With r2SCAN+U, we obtain for Zn2Ni3O8 (C2/m) a mean phonon frequency (Zn) of 178 cm-1, a mean phonon frequency (Ni) of 375 cm-1 and a mean phonon frequency (O) of 501 cm-1.
With r2SCAN+U+rVV10, we obtain for tetragonal Cs3MnCl5 (I4/mcm, tetragonal) a mean phonon frequency (Cs) of 56 cm-1, a mean phonon frequency (Mn) of 176 cm-1 and a mean phonon frequency (Cl) of 130 cm-1.
With DFT-r2SCAN, we obtain for orthorhombic MgHgS2 (Pna21, orthorhombic) a mean phonon frequency (Mg) of 256 cm-1, a mean phonon frequency (Hg) of 56 cm-1 and a mean phonon frequency (S) of 237 cm-1.
Calculations on 9R-BaMnO3 (R-3m, rhombohedral) with r2SCAN+U yield a mean phonon frequency (Ba) of 105 cm-1, a mean phonon frequency (Mn) of 332 cm-1 and a mean phonon frequency (O) of 417 cm-1.
With DFT-r2SCAN, we obtain for FeAu (P4/mmm) a mean phonon frequency (Fe) of 162 cm-1 and a mean phonon frequency (Au) of 98 cm-1.
Calculations on orthorhombic CsGdZnTe3 (Cmcm, orthorhombic) with r2SCAN+rVV10 yield a mean phonon frequency (Cs) of 54 cm-1, a mean phonon frequency (Gd) of 95 cm-1, a mean phonon frequency (Zn) of 125 cm-1 and a mean phonon frequency (Te) of 98 cm-1.
Calculations on monoclinic Al2O3 (C2/m, monoclinic) with DFT-r2SCAN yield a mean phonon frequency (Al) of 447 cm-1 and a mean phonon frequency (O) of 534 cm-1.
Calculations on cubic BaSrAuSb (F-43m, cubic) with r2SCAN+rVV10 yield a mean phonon frequency (Ba) of 83 cm-1, a mean phonon frequency (Sr) of 90 cm-1, a mean phonon frequency (Au) of 36 cm-1 and a mean phonon frequency (Sb) of 93 cm-1.
With r2SCAN+rVV10, we obtain for triclinic AuIrF6 (P-1, triclinic) a mean phonon frequency (Au) of 98 cm-1, a mean phonon frequency (Ir) of 191 cm-1 and a mean phonon frequency (F) of 323 cm-1.
With r2SCAN+rVV10, we obtain for rhombohedral Ba3SmInS6 (R-3c, rhombohedral) a mean phonon frequency (Ba) of 87 cm-1, a mean phonon frequency (Sm) of 112 cm-1, a mean phonon frequency (In) of 125 cm-1 and a mean phonon frequency (S) of 208 cm-1.
With r2SCAN+rVV10, we obtain for tetragonal KSn2Cl5 (I4/mcm, tetragonal) a mean phonon frequency (K) of 92 cm-1, a mean phonon frequency (Sn) of 82 cm-1 and a mean phonon frequency (Cl) of 139 cm-1.
With DFT-r2SCAN, we obtain for Cu2Cr3HfS8 (Pmna) a mean phonon frequency (Cu) of 142 cm-1, a mean phonon frequency (Cr) of 219 cm-1, a mean phonon frequency (Hf) of 101 cm-1 and a mean phonon frequency (S) of 273 cm-1.
Calculations on BiPt3O8 (P63mc) with DFT-r2SCAN yield a mean phonon frequency of 378 cm-1, a Debye temperature of the mean phonon frequency of 725 K, a widest phonon gap of 25 cm-1, a zero point energy of 70.3 meV/atom and an isochoric specific heat at 298 K of 0.240 J/(g K).
With DFT-r2SCAN, we obtain for orthorhombic RaPbSi2O6 (Cmcm, orthorhombic) a mean phonon frequency (Ra) of 76 cm-1, a mean phonon frequency (Pb) of 91 cm-1, a mean phonon frequency (Si) of 592 cm-1 and a mean phonon frequency (O) of 465 cm-1.
Calculations on trigonal LaCrSeO6 (P-31c, trigonal) with r2SCAN+U yield a mean phonon frequency (La) of 119 cm-1, a mean phonon frequency (Cr) of 333 cm-1, a mean phonon frequency (Se) of 325 cm-1 and a mean phonon frequency (O) of 462 cm-1.
With DFT-r2SCAN, we obtain for cubic CaSc2O4 (Fd-3m, cubic) a mean phonon frequency (Ca) of 245 cm-1, a mean phonon frequency (Sc) of 280 cm-1 and a mean phonon frequency (O) of 414 cm-1.
Calculations on monoclinic AgCuF4 (P21/c, monoclinic) with DFT-r2SCAN yield a mean phonon frequency of 237 cm-1, a Debye temperature of the mean phonon frequency of 455 K, a widest phonon gap of 52 cm-1, a zero point energy of 44.1 meV/atom and an isochoric specific heat at 298 K of 0.530 J/(g K).
Calculations on monoclinic Sr8V6O19 (C2, monoclinic) with r2SCAN+U yield a mean phonon frequency (Sr) of 135 cm-1, a mean phonon frequency (V) of 323 cm-1 and a mean phonon frequency (O) of 389 cm-1.
With DFT-r2SCAN, we obtain for Co2MnSn (Fm-3m) a mean phonon frequency (Co) of 207 cm-1, a mean phonon frequency (Mn) of 207 cm-1 and a mean phonon frequency (Sn) of 165 cm-1.
Calculations on orthorhombic BaAu2GeS4 (I222, orthorhombic) with r2SCAN+rVV10 yield a mean phonon frequency (Ba) of 68 cm-1, a mean phonon frequency (Au) of 75 cm-1, a mean phonon frequency (Ge) of 205 cm-1 and a mean phonon frequency (S) of 254 cm-1.
With DFT-r2SCAN, we obtain for cubic PdIn6Ga2O8 (Fm-3m, cubic) a mean phonon frequency (Pd) of 210 cm-1, a mean phonon frequency (In) of 146 cm-1, a mean phonon frequency (Ga) of 234 cm-1 and a mean phonon frequency (O) of 409 cm-1.
Calculations on delafossite CuScO2 (R-3m) with DFT-r2SCAN yield a mean phonon frequency (Cu) of 154 cm-1, a mean phonon frequency (Sc) of 271 cm-1 and a mean phonon frequency (O) of 457 cm-1.
With DFT-r2SCAN, we obtain for melanothallite (Cu2OCl2) a mean phonon frequency (Cu) of 187 cm-1, a mean phonon frequency (O) of 452 cm-1 and a mean phonon frequency (Cl) of 180 cm-1.
Calculations on EuIrAgH6 (F-43m) with DFT-r2SCAN yield a mean phonon frequency (Eu) of 101 cm-1, a mean phonon frequency (Ir) of 118 cm-1, a mean phonon frequency (Ag) of 51 cm-1 and a mean phonon frequency (H) of 1083 cm-1.
With DFT-r2SCAN, we obtain for half-Heusler ScPtBi a mean phonon frequency of 137 cm-1, a Debye temperature of the mean phonon frequency of 263 K, a widest phonon gap of 55 cm-1, a zero point energy of 25.5 meV/atom and an isochoric specific heat at 298 K of 0.160 J/(g K).
Calculations on tetragonal Ti5CuSb2 (I4/mcm, tetragonal) with DFT-r2SCAN yield a mean phonon frequency (Ti) of 200 cm-1, a mean phonon frequency (Cu) of 160 cm-1 and a mean phonon frequency (Sb) of 142 cm-1.
With r2SCAN+U, we obtain for Fe3B7O13Cl (R3c) a mean phonon frequency (Fe) of 190 cm-1, a mean phonon frequency (B) of 868 cm-1, a mean phonon frequency (O) of 605 cm-1 and a mean phonon frequency (Cl) of 164 cm-1.
Calculations on rhombohedral CaSnF6 (R-3, rhombohedral) with DFT-r2SCAN yield a mean phonon frequency (Ca) of 237 cm-1, a mean phonon frequency (Sn) of 223 cm-1 and a mean phonon frequency (F) of 283 cm-1.
With DFT-r2SCAN, we obtain for Sr4(CN2)N2 (Pnma) a mean phonon frequency (Sr) of 131 cm-1, a mean phonon frequency (C) of 834 cm-1 and a mean phonon frequency (N) of 411 cm-1.
Calculations on triclinic C10H10CuN6O6 (P-1, triclinic) with r2SCAN+rVV10 yield a mean phonon frequency (Cu) of 207 cm-1, a mean phonon frequency (C) of 867 cm-1, a mean phonon frequency (O) of 471 cm-1, a mean phonon frequency (N) of 796 cm-1 and a mean phonon frequency (H) of 1639 cm-1.
Calculations on trigonal SrAl2Si2O8 (P-3c1, trigonal) with DFT-r2SCAN yield a mean phonon frequency (Sr) of 118 cm-1, a mean phonon frequency (Al) of 492 cm-1, a mean phonon frequency (Si) of 604 cm-1 and a mean phonon frequency (O) of 512 cm-1.
With r2SCAN+rVV10, we obtain for Cu2MgGeTe4 (I-42m) a mean phonon frequency (Cu) of 126 cm-1, a mean phonon frequency (Mg) of 225 cm-1, a mean phonon frequency (Ge) of 176 cm-1 and a mean phonon frequency (Te) of 112 cm-1.